DFT results

r2SCAN run on TiNbAlC (P-6m2, No. 187), ε_biax = +1.6% in the (0001) plane, all other strains zero finished: nearest-neighbor distance averaged over all atoms = 2.338 Å, d_min(Nb–first shell) = 2.209 Å, largest Nb–ligand distance in the first coordination shell = 2.209 Å
PBE run on PtNiSi₂ (Pmn2₁, No. 31), ε_biax = +1.6% in the (100) plane, all other strains zero finished: nearest-neighbor distance averaged over all atoms = 2.387 Å, d_min(Pt–first shell) = 2.382 Å, largest Pt–ligand distance in the first coordination shell = 2.881 Å